{"compound": "InGaZnO₄ (amorphous, low density, 5.53 g/cm³)", "system": "In atom (neighbours O at 2.05, 2.10, 2.15 and 2.20 Å; H at 2.01 Å; nearest metal Zn at 2.97 Å; 2.01 Å from the defect) at an O vacancy holding one H (charge 0; as H on metal; the missing O was bonded to 1 In and 2 Zn; nearest metals Zn at 1.5 Å, Zn at 2.2 Å, In at 2.3 Å, Ga at 3.0 Å and Zn at 3.4 Å)", "method": "HSE06 on r²SCAN geometries", "remark": "not checked against measurements; a learned potential made the glass; it may ionize in a larger cell; this method's Ga and In couplings were 30 to 70% too small in two measured radicals; the isotropic part lacks core polarization; this form is never the stable one in HSE06", "¹¹⁵In isotropic hyperfine coupling constant [MHz]": 620, "smallest-magnitude principal value of the ¹¹⁵In hyperfine tensor [MHz]": 589, "¹¹⁵In A-tensor principal value (middle by absolute value) [MHz]": 592, "principal value of A(¹¹⁵In) with the largest magnitude [MHz]": 679}
{"compound": "amorphous In-Ga-Zn-O (In:Ga:Zn = 1:3:2)", "system": "In atom (neighbours O at 2.09, 2.09, 2.15, 2.20 and 2.24 Å; nearest metal In at 3.26 Å; 4.94 Å from the defect) at an O vacancy holding one H (charge 0; as H on metal; the missing O was bonded to 1 In and 2 Ga; nearest metals Ga at 1.8 Å, Ga at 2.0 Å, In at 2.4 Å, Zn at 3.3 Å and In at 3.6 Å)", "method": "HSE06 on r²SCAN geometries", "remark": "not checked against measurements; a learned potential made the glass; this method's Ga and In couplings were 30 to 70% too small in two measured radicals; the isotropic part lacks core polarization; this form is never the stable one in HSE06", "¹¹⁵In isotropic hyperfine coupling constant [MHz]": 111, "smallest-magnitude principal value of the ¹¹⁵In hyperfine tensor [MHz]": 109, "¹¹⁵In A-tensor principal value (middle by absolute value) [MHz]": 109, "principal value of A(¹¹⁵In) with the largest magnitude [MHz]": 114}
{"compound": "amorphous In-Ga-Zn oxide (In:Ga:Zn = 1:1:2)", "system": "In atom (neighbours O at 2.07, 2.11, 2.12, 2.14 and 2.53 Å; nearest metal Ga at 3.05 Å; 4.14 Å from the defect) at an O vacancy with one H 2.1 Å away (charge 0; as H on metal; the missing O was bonded to 1 In, 1 Ga and 2 Zn; the metals nearest to the vacant site are Zn at 1.6 Å, Zn at 1.9 Å, In at 2.2 Å, Ga at 3.0 Å and Ga at 3.5 Å)", "method": "DFT (r2SCAN)", "remark": "not checked against measurements; a learned potential made the glass; it may ionize in a larger cell; this method's Ga and In couplings were 30 to 70% too small in two measured radicals; the isotropic part lacks core polarization; this form is never the stable one in HSE06", "¹¹⁵In isotropic hyperfine coupling constant [MHz]": 105, "smallest-magnitude principal value of the ¹¹⁵In hyperfine tensor [MHz]": 103, "¹¹⁵In A-tensor principal value (middle by absolute value) [MHz]": 103, "principal value of A(¹¹⁵In) with the largest magnitude [MHz]": 108}